First-principles data

formula  case  theory  remark  reactive adsorption energy E_ads vs. gas-phase adsorbate (more negative = stronger binding) [eV]
butanal adsorbed on α-cristobalite SiO2(101) with 2.4 OSiMe3 and 2.4 OH per nm²  coverage 0.61 per nm², reacted: C5H11O (with CH3 from the surface, on Si)  HSE06-D3//r2SCAN+rVV10  not checked against measurements; one of several forms of this termination; other products may be lower  -1.93
AlMeCl2 adsorbed on Si(100)-(2×1), with one Cl on each dimer atom  coverage 0.85 per nm², reacted: split into AlCl3 (with Cl from the surface, unbound) and CH3 (on Si), 1 Al-C bond opened  r2SCAN+rVV10  not checked against measurements; counts from the monomer, though the vapour can be largely dimers; other products may be lower  -1.06